Calculated properties

Compound & Symmetry & System & Theory & Remark & Result \\
\hline
Cd2SeTe & No. 59 & - & HSE & - & density of states within about 0.2 eV of the Fermi energy 0.129 states/eV per atom \\
Cu2Al3 & No. 164 & -1.6% (10-10) biaxial strain & PBEsol+D3 & - & density of states within about 0.2 eV of the Fermi energy 0.248 states/eV per atom \\
Ag12Sn2BiSb & No. 139 & - & r²SCAN & - & length of lattice vector a 6.084 angstrom; lattice parameter c 16.72 angstrom; crystal density 9.992 g/cm³; mean nearest-neighbor separation 2.969 angstrom \\
UNCl & No. 129 & - & v2-sregTM & - & net magnetic moment μ 0.67 μB/atom \\
Cu8Pb & No. 139 & - & SevenNet-0 (machine-learned potential) & - & E_f 0.14 eV/atom \\
GdCuF6 & No. 166 & - & r²SCAN & - & E_f -2.92 eV/atom \\
Mg2Y3Al & No. 164 & constrained to the Mg2Y3In lattice & MGGAC & - & density of states within about 0.2 eV of the Fermi energy 0.703 states/eV per atom \\
BeCu2GeO4 & No. 82 & - & TASK & - & calculated band gap Eg 0.17 eV \\
Mn6S3SeTe2 & Cm & - & r²SCAN & - & highest spin magnetic moment among all atomic sites 4.496 Bohr magnetons \\
PdCuZn4 & C2/m & - & GGA-PBEsol & - & calculated band gap Eg 0.00 eV \\
BaGdGe2 & Cmcm & - & PET-OMat-S (machine-learned potential) & - & lowest q = 0 optical phonon frequency ν_opt (minus sign if imaginary) 59.19 cm^-1 \\
PdAg2Cu3Sn6 & No. 156 & uniaxial strain ε = +2% along [0001] & GGA-PBEsol & - & cell volume per atom 20.1 Å³/atom \\
GaAl6BN8 & P3m1 & on the lattice of InAl6BN8 & DD-r²SCANH & - & calculated band gap Eg 5.42 eV \\
InGaAl5P7 & R3m & - & r²SCAN & - & cell volume per atom 21.2 Å³/atom \\
K2HfHF5 & Amm2 & at 16 GPa & HSE & - & strong-absorption edge at α = 10 × 10⁴ cm⁻¹ 7.363 eV; reflectivity R(λ = 589 nm) 5.310 %; index of refraction at 589 nm 1.599; absorption index k at 589 nm 0.000; absorption index k at 193 nm 0.000 \\
MgCs2SiTeSe3 & Cm & - & GGA-PBEsol & without LO-TO splitting & top zone-centre optical mode 397 cm^-1 \\
RuNi5Si6 & Pmm2 & - & GGA-PBEsol & - & lowest q = 0 optical phonon frequency ν_opt (minus sign if imaginary) 85.67 cm^-1 \\
LaPtSn2Si & I4mm & - & PET-OMat-S (machine-learned potential) & - & lowest q = 0 optical phonon frequency ν_opt (minus sign if imaginary) 67.36 cm^-1 \\
Ca2ZnNSb & No. 11 & +1% biaxial (100) strain at constant perpendicular cell length & GGA-PBEsol & - & calculated band gap Eg 0.19 eV \\
Ni6CuAgIn4 & No. 139 & - & BEEF-vdW & - & density of states within about 0.4 eV of the Fermi energy 0.588 states/eV per atom \\
Sc9Al3N2 & No. 164 & +3% biaxial (0001) strain at constant perpendicular cell length & mBEEF & - & density of states within about 0.4 eV of the Fermi energy 0.817 states/eV per atom \\
ZnAl2HfN4 & No. 6 & - & GGA-PBEsol & - & cell volume per atom 11.8 Å³/atom \\
Pb3Ge2Sn & I-4m2 & - & OFR2 & - & cell volume per atom 33.2 Å³/atom \\
NiAuPd3Al & No. 187 & - & RPA@r²SCAN & doubtful: it includes the strain energy of another functional's geometry & E_f -0.27 eV/atom \\